Simulation summary

According to DFT (r2SCAN), Cs2La2Bi2S (space group No. 139) has a density of states within about 0.4 eV of the Fermi energy of 0.395 states/eV per atom.
At the DFT (PBEsol) level, a B-for-N substitution (site 4 of 4) in Nb5WC2N4 (space group No. 156) (1 out of 16) shows a density of states within about 0.4 eV of the Fermi energy of 0.349 states/eV per atom.
At the r²SCAN+rVV10+SOC level, Pt9AlSn2 (space group No. 123) shows a density of states within about 0.4 eV of the Fermi energy of 0.378 states/eV per atom.
According to DFT (PBEsol), an Al-for-B substitution in Sc2Ni6B (space group No. 225) (1 out of 4) (remark: doubtful: the average over energy may be far from the value at the Fermi level itself, and can even change the other way) has a density of states within about 0.4 eV of the Fermi energy of 0.515 states/eV per atom.
At the HSE03 level, Ni substituting for Rh in Ca2Rh3P (space group R-3m) (1 in 12) shows a density of states within about 0.4 eV of the Fermi energy of 0.374 states/eV per atom.
At the DFT (r2SCAN) level, a Cd-for-Pt substitution (site 1 of 2) in D024 TiPt3 (1 out of 24) shows a density of states within about 0.4 eV of the Fermi energy of 0.564 states/eV per atom.
At the DFT (r2SCAN) level, a N-for-C substitution in Zr6InC (space group No. 148) (1 out of 4) shows a density of states within about 0.4 eV of the Fermi energy of 0.883 states/eV per atom.
At the DFT (r2SCAN) level, a Zr-for-Ta substitution in TaW7 (space group No. 115) (1 out of 4) shows a density of states within about 0.4 eV of the Fermi energy of 0.514 states/eV per atom.